Simulation summary

Within r²SCAN, AlGa<sub>3</sub>N<sub>4</sub> (P6<sub>3</sub>mc) is found to have a density of 5.45 g/cm³, an energy above competing phases of 2 meV/atom and a cohesive energy of 4.80 eV/atom. Within HSE06, AgBa<sub>5</sub>Bi<sub>3</sub> (P6<sub>3</sub>/mcm) is found to have a calculated least direct gap of 0.24 eV.